DFT results

1. magnesium orthosilicate (Pbam, No. 55): r²SCAN E_form -2.9 eV/atom; vs measured: Mg2SiO4 (Pnma): formation enthalpy -2174 kJ/mol (298 K)